Crystal, Space group, Case, Functional, Remark, Result
monoclinic CdSnGeO5, "C2/c, #15", "neutral tin vacancy, 32-atom cell", PBEsol+D3(BJ), -, total spin moment m_s of the cell 4 μ_B; max. atomic spin moment m_s 0.872 μ_B
Tl3OAt, P63/mmc, "neutral H interstitial, 30-atom cell", DFT-PBEsol, -, total spin moment m_s of the cell 1 μ_B; max. atomic spin moment m_s 0.405 μ_B
triclinic MnBiVO5, "P-1, #2", "tin incorporated on the vanadium sublattice, 1 in 4", DFT-PBEsol, -, total spin moment m_s of the cell 1 μ_B; max. atomic spin moment m_s 3.965 μ_B
Pb8S3Se3Te2, Pm, "neutral Se vacancy (site 1 of 3), 32-atom cell", DFT-PBEsol, doubtful, total spin moment m_s of the cell 0.196 μ_B; max. atomic spin moment m_s 0.024 μ_B
ZrSnS3Se, P3m1, "Ta substituting for Zr (site 2 of 2), 1 in 6", mBEEF, "doubtful: the moment doesn't fit the electron count, so bands are partly filled on this k-mesh", total spin moment m_s of the cell 0.606 μ_B; max. atomic spin moment m_s 0.248 μ_B
BaTiO3, Amm2, "Cd substituting for Ti, 8.33% Cd", DFT-r2SCAN, doubtful, total spin moment m_s of the cell 1.989 μ_B
Sc5InGaN7, R3m, "Ti substituting for Sc (site 3 of 5), 20% Ti", DFT-PBEsol, doubtful, total spin moment m_s of the cell 0.156 μ_B; max. atomic spin moment m_s 0.085 μ_B
orthorhombic ordered GaSe0.75S0.25, "Pmc2_1, #26", "neutral gallium vacancy (site 2 of 4), 32-atom cell", DFT (LDA), "doubtful: the moment doesn't fit the electron count, so bands are partly filled on this k-mesh", total spin moment m_s of the cell 0.595 μ_B; max. atomic spin moment m_s 0.194 μ_B
L12 NbRu3, "Pm-3m, #221", "cobalt incorporated on the niobium sublattice, 1 in 8", DFT-r2SCAN, doubtful, total spin moment m_s of the cell 2.212 μ_B
cubic Ba2ScRuO6, "Fm-3m, #225", "neutral interstitial scandium, 30-atom cell", DFT-r2SCAN, not the ground state, total spin moment m_s of the cell 6 μ_B; max. atomic spin moment m_s 1.632 μ_B
cation-ordered rock-salt Li3NbO4, -, "gallium incorporated on the niobium sublattice, 1 in 4", DFT-PBEsol, -, total spin moment m_s of the cell 2 μ_B; max. atomic spin moment m_s 0.472 μ_B
monoclinic AgGeAsO5, "C2/c, #15", "neutral arsenic vacancy, 32-atom cell", TM, "doubtful: the moment doesn't fit the electron count, so bands are partly filled on this k-mesh", total spin moment m_s of the cell 1.988 μ_B; max. atomic spin moment m_s 0.409 μ_B